Computed values

crystal & space group & case & functional & band gap calculated with r2SCAN+U using its own U and without V [eV] \\
\hline
CuSc$_{5}$S$_{8}$ & F$\bar{4}$3m, #216 & element: Sc & r2SCAN+U (U by linear response) & 1.87 \\